* YbCdGe (space group P-62m): HSE06 calculated band gap 0.0 eV
* Nb2Ni3S8 (space group Pbam): HSE06 calculated band gap 0.8 eV